Calculated properties

At the DFT-PBEsol level, Y2CN2O2 [P-3m1] (sheared by +6.75% between the [11-20] and [1-100] axes) (remark: without LO-TO splitting) shows a highest zone-center phonon frequency of 2117 cm⁻¹.
According to BEEF-vdW, PdSe2 [Pa-3] has a formation energy of -0.22 eV per atom.
At the DFT (LDA) level, LiTlMoF6 [P312] shows a density of states within about 0.2 eV of the Fermi level of 0.834 states/eV per atom, a spin polarisation near the Fermi level of 100 % and a largest spin moment on one atom of 1.570 μB.
According to CHGNet 0.3.0 (machine-learned potential), SrGeAs2O8 [C2/m] (remark: without LO-TO splitting) has a highest zone-center phonon frequency of 866 cm⁻¹.
According to DFT-r2SCAN, ilmenite-type MgSnO3 [R-3] (remark: doubtful: two programs disagree under PBEsol) has a birefringence (extraordinary less ordinary index) of -0.089.
According to DFT-PBEsol, La2Ru2GeSi [P4mm] (2 GPa) has a lowest optical phonon at the zone centre (negative if imaginary) of 98.16 cm⁻¹.
According to DFT-PBEsol, Ta2GaC MAX phase has a resistivity at 300 K of 17.8 μΩ cm.
At the PET-OMAD-S (machine-learned potential) level, Ca3AlN3 [P4/mmm] (ε = +2% along [001], all other strain components zero) shows an energy relative to the unstrained cell of 3.597 meV/atom and a uniaxial stress, positive in tension of 3.532 GPa.
According to HSEsol, Ba2SnGe [Amm2] (ε_biax = +2.25% in the (001) plane, all other strains zero) has a density of states within about 0.2 eV of the Fermi level of 0.261 states/eV per atom, a mean Fermi velocity of 3.112 10⁵ m/s, an energy relative to the unstrained cell of 8.648 meV/atom and a mean in-plane stress, positive in tension of 1.639 GPa.
At the DFT-PBEsol level, CoNi2In3 [P4/mmm] shows a lowest optical phonon at the zone centre (negative if imaginary) of 87.09 cm⁻¹.
According to DFT-PBEsol, Ga3BNAs3 [Pmm2] has a volume of 17.1 Å³ per atom.
According to r2SCAN+D3(BJ)-ATM, Cs2NaTa3O9 [P-3m1] has a mean electron effective mass of 0.43 electron masses.
At the PET-MAD-S 1.6 (machine-learned potential) level, SrCaMg4Si2Sn2 [Amm2] shows a formation energy of -0.42 eV per atom.
At the DFT-HSE06 level, Ca2CdS3 [Immm] shows a calculated smallest direct gap of 1.677 eV.
At the DFT-r2SCAN level, VWN [Imma] shows a density of states within about 0.2 eV of the Fermi level of 0.430 states/eV per atom, a Drude plasma energy (mean over directions) of 3.566 eV and a resistivity times mean free path, ρλ (mean over directions) of 15.89 10⁻¹⁶ Ω m².
According to DFT (LDA), CaMgSe2 [Cmcm] has a volume of 24.0 Å³ per atom.